## SnCaCl6 (space group R-3, no. 148), at the lattice parameters of CaTiCl6
DFT (PBEsol) results
shear modulus (Hill average): 14.28 GPa
Young's modulus (Hill average): 37.05 GPa
elastic constant C11: 47.12 GPa
elastic constant C12: 17.11 GPa
elastic constant C13: 23.84 GPa

## Pb2Al4CoGd2 (space group I4/mmm, no. 139)
MACE-MPA-0 (machine-learned potential) results
shear modulus (Hill average): 45.63 GPa
Young's modulus (Hill average): 114.1 GPa
elastic constant C11: 137.5 GPa
elastic constant C12: 47.54 GPa
elastic constant C13: 38.50 GPa
elastic constant C33: 161.7 GPa

## Rb2NaMnH6 (space group P-3m1)
SevenNet-0 (machine-learned potential) results
shear modulus (Hill average): 6.99 GPa
Young's modulus (Hill average): 16.90 GPa
elastic constant C11: 22.06 GPa
elastic constant C12: 6.16 GPa
elastic constant C13: 3.14 GPa
elastic constant C33: 18.70 GPa

## Ag4SrGe3 (space group P4/mmm, no. 123)
MACE-MPA-0 (machine-learned potential) results
shear modulus (Hill average): 22.08 GPa
Young's modulus (Hill average): 59.09 GPa
elastic constant C11: 100.2 GPa
elastic constant C12: 30.74 GPa
elastic constant C13: 48.11 GPa
elastic constant C33: 92.88 GPa

## ordered Si0.5Ge0.5 (space group Pnnm, no. 58)
GFN1-xTB (tight binding) results
shear modulus (Hill average): 39.03 GPa
Young's modulus (Hill average): 99.95 GPa
Poisson's ratio (Hill average): 0.281
Vickers hardness (empirical estimate): 5.893 GPa
longitudinal speed of sound in a polycrystal: 5.956 km/s
transverse speed of sound in a polycrystal: 3.289 km/s

## Ge2Mg2S3Te (space group Cm, no. 8)
PET-MAD-S 1.6 (machine-learned potential) results
shear modulus (Hill average): 28.43 GPa
Young's modulus (Hill average): 71.00 GPa
Poisson's ratio (Hill average): 0.248
longitudinal speed of sound in a polycrystal: 4.618 km/s
transverse speed of sound in a polycrystal: 2.672 km/s
elastic Debye temperature: 316.2 K

## Al4AgPt2Ir (space group Pmmm, no. 47)
MACE-MPA-0 (machine-learned potential) results
shear modulus (Hill average): 52.91 GPa
Young's modulus (Hill average): 145.0 GPa
Poisson's ratio (Hill average): 0.370
longitudinal speed of sound in a polycrystal: 4.765 km/s
transverse speed of sound in a polycrystal: 2.165 km/s
elastic Debye temperature: 296.8 K

## VCrP8 (space group C2)
PET-OMat-S (machine-learned potential) results
shear modulus (Hill average): 75.05 GPa
Young's modulus (Hill average): 183.7 GPa
Poisson's ratio (Hill average): 0.223
longitudinal speed of sound in a polycrystal: 7.457 km/s
transverse speed of sound in a polycrystal: 4.450 km/s
elastic Debye temperature: 589.8 K

## RuIr4Ni5 (space group P3m1)
PET-OMat-S (machine-learned potential) results
shear modulus (Hill average): 102.2 GPa
Young's modulus (Hill average): 270.1 GPa
elastic constant C11: 436.1 GPa
elastic constant C12: 181.7 GPa
elastic constant C13: 161.1 GPa
elastic constant C33: 390.2 GPa

## Ru3PdCo12 (space group P-6m2, no. 187)
MACE-MPA-0 (machine-learned potential) results
shear modulus (Hill average): 99.38 GPa
Young's modulus (Hill average): 255.6 GPa
elastic constant C11: 350.4 GPa
elastic constant C12: 144.8 GPa
elastic constant C13: 105.7 GPa
elastic constant C33: 377.4 GPa

## In2S3 (space group P21/m, no. 11)
SOGGA results
shear modulus (Hill average): 16.57 GPa
Young's modulus (Hill average): 43.54 GPa
Poisson's ratio (Hill average): 0.314
longitudinal speed of sound in a polycrystal: 3.582 km/s
transverse speed of sound in a polycrystal: 1.867 km/s

## GaY2Sc2N5 (space group R-3m, no. 166)
PET-OMat-S (machine-learned potential) results
shear modulus (Hill average): 75.92 GPa
Young's modulus (Hill average): 198.6 GPa
elastic constant C11: 313.1 GPa
elastic constant C12: 126.9 GPa
elastic constant C13: 81.11 GPa
elastic constant C33: 347.6 GPa

## Cs4CrTe4 (space group I-42m)
MACE-MPA-0+D3(BJ) (machine-learned potential) results
shear modulus (Hill average): 7.62 GPa
Young's modulus (Hill average): 19.43 GPa
elastic constant C11: 23.09 GPa
elastic constant C12: 7.21 GPa
elastic constant C13: 7.68 GPa
elastic constant C33: 42.21 GPa

## AlTa4Ge (space group I422, no. 97)
PET-OMAD-S (machine-learned potential) results
shear modulus (Hill average): 91.89 GPa
Young's modulus (Hill average): 236.4 GPa
elastic constant C11: 271.4 GPa
elastic constant C12: 158.5 GPa
elastic constant C13: 128.2 GPa
elastic constant C33: 287.6 GPa

## V2Ba3O7 (space group I4/mmm, no. 139)
PET-OMat-S (machine-learned potential) results
shear modulus (Hill average): 48.94 GPa
Young's modulus (Hill average): 126.0 GPa
elastic constant C11: 174.6 GPa
elastic constant C12: 65.97 GPa
elastic constant C13: 60.10 GPa
elastic constant C33: 166.3 GPa

## Ga3ZnIr4 (space group R-3m, no. 166)
PET-OMat-S (machine-learned potential) results
shear modulus (Hill average): 88.31 GPa
Young's modulus (Hill average): 232.8 GPa
elastic constant C11: 328.9 GPa
elastic constant C12: 154.9 GPa
elastic constant C13: 155.5 GPa
elastic constant C33: 327.6 GPa